Y4CuZnGa2 [R-3m]
functional: PET-OMat-S (machine-learned potential)
G_VRH: 34.41 GPa
modulus of elasticity (Hill average): 87.50 GPa
single-crystal elastic constant C11: 116.2 GPa
single-crystal elastic constant C12: 41.51 GPa
single-crystal elastic constant C13: 33.42 GPa
single-crystal elastic constant C33: 125.0 GPa